## K3VO8 [I-42m]
HSE06 results
computed E_gap: 3.07 eV

## VTa4MoC6 [P-3m1]
PBEsol results
computed E_gap: 0.00 eV

## MoTa2W3 [P2/m]
r2SCAN+SOC results
computed E_gap: 0.00 eV

## InGaPSb [Pm]
revTPSS results
computed E_gap: 0.00 eV

## Na2GeBr2Cl2 [Cmmm], uniaxially strained by +1% along [010]
r2SCAN results
computed E_gap: 3.15 eV

## YSc2AlN4 [Pmmm]
HSEsol results
computed E_gap: 1.13 eV

## GeO2 [I4_1/amd]
DD-PBE0 results
computed E_gap: 5.16 eV
expt.: GeO2 (rutile, P42/mnm): band gap 4.68 eV

## GaAlN2 [Pmmn], shear strain of +3% between the [010] and [001] directions
DD-RSH-CAM results
computed E_gap: 4.07 eV

## CuAgS4O10 [P-1], with the lattice vectors of CuAgSe4O10
HSE06+D3(BJ) results
computed E_gap: 1.43 eV

## NaRbSe [P4/nmm]
HSE06 results
computed E_gap: 2.08 eV

## ScIn3GaN5 [R3m]
PBEsol results
computed E_gap: 0.37 eV

## antiperovskite Mg3NAs, at 5 GPa
MS-B86bl results
computed E_gap: 1.79 eV

## InSbF6 [C2/m], shear strain of +1.5% between the [100] and [010] directions
PBEsol results
computed E_gap: 2.82 eV

## LuGaTe3 [Cmc21], on the lattice of ScGaTe3
r2SCAN+rVV10 results
computed E_gap: 0.55 eV

## GaAl3AsSb3 [P3m1]
HSE06 results
computed E_gap: 0.22 eV

## SrCaMgPAs [Cmc21], at 1.5 GPa
HSE06 results
computed E_gap: 1.75 eV

## CaLaAsS [R3m]
DD-RSH-CAM+SOC results
computed E_gap: 1.20 eV

## W2Mo2Te3S3Se2 [Pm]
DD-r2SCANH results
computed E_gap: 1.18 eV

## Zn2Si2PAs3 [C2]
evGW0@r2SCAN results
computed E_gap: 1.78 eV

## YSc2InN4 [I-4m2]
PBEsol results
computed E_gap: 0.69 eV

## BeZn3Se2Te2 [Pmm2], at 4.5 GPa
r2SCAN results
computed E_gap: 2.11 eV

## Li2ZnSnSe2Te2 [C2], with the lattice vectors of Li2CdSnSe2Te2
PBEsol results
computed E_gap: 0.66 eV

## WAlSe2S2 [Cmmm]
r2SCAN results
computed E_gap: 0.00 eV

## Ga3Al2As3P2 [Cm], shear strain of +2.25% between the [001] and [010] directions
r2SCANh results
computed E_gap: 2.11 eV

## TaNb3C3 [R3m]
HSE12s results
computed E_gap: 0.00 eV

## HfAlS [P4/nmm]
PBEsol results
computed E_gap: 0.00 eV

## Hf2WB2 [P4/mbm]
HSE06 results
computed E_gap: 0.00 eV

## GeSiN2O [Cc]
HSE06 results
computed E_gap: 5.57 eV

## BaAg2Sn [R-3m]
LDA results
computed E_gap: 0.00 eV

## GeS2 [P4_12_12]
LDA results
computed E_gap: 1.41 eV
expt.: GeS2 (phase not stated): band gap 3.4 eV

## Zr3S2Se4 [P-3m1], under biaxial strain of +2% in the (0001) plane, other dimensions fixed
LDA results
computed E_gap: 0.45 eV

## ZnSe [P6_3mc]
HSE06 results
computed E_gap: 2.45 eV
expt.: ZnSe (sphalerite, F-43m): band gap 2.58 eV (at Γ)